Simulation summary

| compound | space group | method | result |
|---|---|---|---|
| SrCaTe2 | P4/mmm | r2SCAN+rVV10 | Sr root mean square displacement (1D RMSD) at 0 K 0.044 Å; Ca root mean square displacement (1D RMSD) at 0 K 0.058 Å; Te root mean square displacement (1D RMSD) at 0 K 0.041 Å |
| FeEu2H6 | Fm-3m, no. 225 | r²SCAN | Eu root mean square displacement (1D RMSD) at 0 K 0.036 Å; Fe root mean square displacement (1D RMSD) at 0 K 0.042 Å; H root mean square displacement (1D RMSD) at 0 K 0.135 Å |